Task: estimate the isotropic Eliashberg theory in PBEsol result for TiNbC2 [R-3m].
Answer: isotropic Migdal–Eliashberg critical temperature 3.0 K

Task: estimate the strained cells' stresses (r2SCAN+rVV10) result for CdTe2 [No. 205] (temperature: 600, carriers: holes, doping: 19).
Answer: longitudinal modulus C_L as entered in AMSET 70 GPa

Q: What does r²SCAN give for KNaTaWO6 [No. 166]?
A: The E_form is -2.60 eV per atom.

Q: What does r²SCAN give for the (10-11) face of Cu3Ge2Sb [No. 194]?
A: The surface energy γ is 0.63 J/m^2.

Task: estimate the Boltzmann equation in r2SCAN result for Ag2In2Te3Se [No. 5] (temperature: 300).
Answer: r2SCAN BTE lattice thermal conductivity at 300 K, averaged over x, y and z 1.46 W/m·K, worst-direction phonon thermal conductivity k_ph at 300 K (Boltzmann transport, r2SCAN) 1.40 W/m·K, highest-to-lowest directional ratio of lattice thermal conductivity κ_l at 300 K obtained by solving the BTE with r2SCAN force constants 1.12, r2SCAN BTE mode-averaged phonon linewidth normalized by frequency at 300 K 5.63 % and off-diagonal share of the lattice thermal conductivity at 300 K from r2SCAN Boltzmann transport 5.68 %

Q: What does GGA-PBEsol give for Ta4ReSi3 [I4/mcm]?
A: The modulus of rigidity (G) is 123 GPa and the elastic modulus is 317 GPa.

Q: What does r2SCAN+rVV10 give for the (10-1) surface of LiLa3Y3Al3Se14 [P1]?
A: The surface energy γ is 0.79 J/m^2.

Q: What does r2SCAN+U with independent particles and r2SCAN+U's gap give for NbMoO4 [No. 13]?
A: The polarization-dependent absorption edge shift is 0.26 eV, the independent-particle electronic dielectric constant is 6.17, the α(589 nm) is 0.00 per μm and the photovoltaic efficiency limit for an absorber thickness of 30 nm is 5.6 %.